| compound | symmetry | system | functional | remark | result |
|---|---|---|---|---|---|
| monoclinic Ga2AlB3N2P4 | No. 8 | (001)-plane biaxial strain: +1.5%, cell clamped out of plane | SCAN+rVV10 | - | computed smallest direct gap 0.363 eV |
| orthorhombic Zr6Se3S | No. 38 | - | HSE06+D3(BJ) | - | mean atomic volume 19.6 Å^3/atom |
| orthorhombic H2HgNCl | No. 51 | +1% axial strain in the [010] direction | rVV10 | - | lowest Γ-point phonon frequency excluding acoustic modes (imaginary reported as negative) 41.95 cm-1 |
| triclinic H2InI3Br2 | No. 1 | - | HSE06+D3(BJ) | - | electron effective mass 0.73 mₑ |
| RbAgCl2 | P4/nmm | - | mBJ | - | computed VBM–CBM gap 3.99 eV |
| CaMg2Ag4 | I4/mmm | - | DFT (r2SCAN) | doubtful | DOS within ~0.2 eV of E_F 0.339 states/eV per atom |
| YSc2In3Se6 | C2/m | - | SevenNet-0 (machine-learned potential) | - | G_VRH 19.32 GPa; VRH Young's modulus 49.94 GPa; ν_VRH 0.292; longitudinal sound velocity v_l (polycrystalline) 3.596 km s⁻¹; transverse elastic wave velocity in the polycrystal 1.948 km s⁻¹; Debye temperature from elastic constants 215.5 K |
| In4Br3Cl | Cm | - | DFT (PBEsol) | - | E_form -0.75 eV per atom |